r²SCAN run on LaCu2O4 (lanthanum copper oxide) in C2/c, No. 15, at 600 kelvin finished: frequency at 50% cumulative lattice thermal conductivity for 100 nm grains = 73 cm-1, frequency at 90% cumulative lattice thermal conductivity for 100 nm grains = 204 cm-1
r²SCAN run on CaTeO4 in Pbcn, at 300 K finished: frequency at 50% cumulative lattice thermal conductivity for 100 nm grains = 70 cm-1, frequency at 90% cumulative lattice thermal conductivity for 100 nm grains = 224 cm-1
r²SCAN run on In2Ga3P3S3 in Pmm2, No. 25, at 600 kelvin finished: frequency at 50% cumulative lattice thermal conductivity for 100 nm grains = 67 cm-1, frequency at 90% cumulative lattice thermal conductivity for 100 nm grains = 170 cm-1
r²SCAN run on KPt2S3 in R-3m, at 300 K finished: frequency at 50% cumulative lattice thermal conductivity for 100 nm grains = 47 cm-1, frequency at 90% cumulative lattice thermal conductivity for 100 nm grains = 171 cm-1
r2SCAN+rVV10 run on LiBaP (lithium barium phosphide) in P6_3/mmc, No. 194, at 600 kelvin finished: frequency at 50% cumulative lattice thermal conductivity for 100 nm grains = 53 cm-1, frequency at 90% cumulative lattice thermal conductivity for 100 nm grains = 184 cm-1
r2SCAN+U run on SrMgV(PO4)2 in P-1, at 600 K finished: frequency at 50% cumulative lattice thermal conductivity for 100 nm grains = 65 cm-1, frequency at 90% cumulative lattice thermal conductivity for 100 nm grains = 324 cm-1
r2SCAN+U run on lanthanum orthochromite (LaCrO3) in Pnma, No. 62, at 300 kelvin finished: frequency at 50% cumulative lattice thermal conductivity for 100 nm grains = 81 cm-1, frequency at 90% cumulative lattice thermal conductivity for 100 nm grains = 319 cm-1
r2SCAN+U run on MnSnSb2O8 in Cmmm, at 600 K finished: frequency at 50% cumulative lattice thermal conductivity for 100 nm grains = 108 cm-1, frequency at 90% cumulative lattice thermal conductivity for 100 nm grains = 269 cm-1
r²SCAN run on La2CuAlS5 (lanthanum copper aluminum sulfide) in Cmc2_1, No. 36, at 300 kelvin finished: frequency at 50% cumulative lattice thermal conductivity for 100 nm grains = 68 cm-1, frequency at 90% cumulative lattice thermal conductivity for 100 nm grains = 179 cm-1
r2SCAN+rVV10 run on Ba8SrSb6 (barium strontium antimonide) in R-3, No. 148, at 300 kelvin finished: frequency at 50% cumulative lattice thermal conductivity for 100 nm grains = 31 cm-1, frequency at 90% cumulative lattice thermal conductivity for 100 nm grains = 93 cm-1
r2SCAN+rVV10 run on BaAs2P in C2/m, No. 12, at 300 kelvin finished: frequency at 50% cumulative lattice thermal conductivity for 100 nm grains = 48 cm-1, frequency at 90% cumulative lattice thermal conductivity for 100 nm grains = 100 cm-1
r2SCAN+U run on MgMnVF6 (magnesium manganese vanadium fluoride) in P4_2nm, No. 102, at 300 kelvin finished: frequency at 50% cumulative lattice thermal conductivity for 100 nm grains = 92 cm-1, frequency at 90% cumulative lattice thermal conductivity for 100 nm grains = 211 cm-1